DFT results

orthorhombic SrLaAgAu in Amm2, orthorhombic | r2SCAN | elastic tensor component C11: 72.7 GPa | elastic tensor component C12: 42.4 GPa | elastic tensor component C13: 42.4 GPa | elastic tensor component C22: 62.0 GPa | elastic tensor component C23: 32.7 GPa | elastic tensor component C33: 63.3 GPa
monoclinic Ba₂ZnGeO in P2₁/m, monoclinic | r2SCAN+rVV10 | elastic tensor component C46: -0.4 GPa
tetragonal MgCu₄ in I4/m, tetragonal | r2SCAN | elastic tensor component C16: -30.4 GPa
tetragonal HfFeCoSi₂ in I4̄m2, tetragonal | r2SCAN | elastic tensor component C11: 343 GPa | elastic tensor component C12: 143 GPa | elastic tensor component C13: 131 GPa | elastic tensor component C33: 357 GPa | elastic tensor component C44: 120 GPa | elastic tensor component C66: 142 GPa
monoclinic SrVSiO₅ in C2/c, monoclinic | r2SCAN+U | elastic tensor component C11: 243 GPa | elastic tensor component C12: 74.6 GPa | elastic tensor component C13: 72.4 GPa | elastic tensor component C22: 328 GPa | elastic tensor component C23: 89.9 GPa | elastic tensor component C33: 275 GPa
tetragonal MgPd₂Al₉ in I4₁/amd, tetragonal | r2SCAN | elastic tensor component C11: 130 GPa | elastic tensor component C12: 72.8 GPa | elastic tensor component C13: 78.1 GPa | elastic tensor component C33: 162 GPa | elastic tensor component C44: 34.9 GPa | elastic tensor component C66: 38.8 GPa
Gd2S3-type Y2O3 in Pnma | r2SCAN | elastic tensor component C11: 268 GPa | elastic tensor component C12: 97.5 GPa | elastic tensor component C13: 118 GPa | elastic tensor component C22: 354 GPa | elastic tensor component C23: 86.9 GPa | elastic tensor component C33: 203 GPa
Ag2Al2Se3S in C2 | r2SCAN | elastic tensor component C44: 25.2 GPa | elastic tensor component C55: 14.7 GPa | elastic tensor component C66: 26.8 GPa | elastic tensor component C15: -9.1 GPa | elastic tensor component C25: -0.1 GPa | elastic tensor component C35: -0.2 GPa
Zn2CrSbO6 in P21/m | r2SCAN+U | elastic tensor component C11: 334 GPa | elastic tensor component C12: 118 GPa | elastic tensor component C13: 147 GPa | elastic tensor component C22: 343 GPa | elastic tensor component C23: 125 GPa | elastic tensor component C33: 364 GPa
monoclinic Sr₂Sn(OH)₈ in P2₁/c, monoclinic | r2SCAN | elastic tensor component C44: 37.5 GPa | elastic tensor component C55: 27.9 GPa | elastic tensor component C66: 34.2 GPa | elastic tensor component C15: 1.9 GPa | elastic tensor component C25: 2.2 GPa | elastic tensor component C35: 7.9 GPa
tetragonal WCo₂Ni in I4/mmm, tetragonal | r2SCAN | elastic tensor component C11: 303 GPa | elastic tensor component C12: 139 GPa | elastic tensor component C13: 186 GPa | elastic tensor component C33: 337 GPa | elastic tensor component C44: 184 GPa | elastic tensor component C66: 162 GPa
monoclinic K₁₄Fe₄O₁₃ in P2₁/c, monoclinic | r2SCAN+U | elastic tensor component C44: 17.9 GPa | elastic tensor component C55: 18.9 GPa | elastic tensor component C66: 20.8 GPa | elastic tensor component C15: 1.7 GPa | elastic tensor component C25: 0.3 GPa | elastic tensor component C35: 1.4 GPa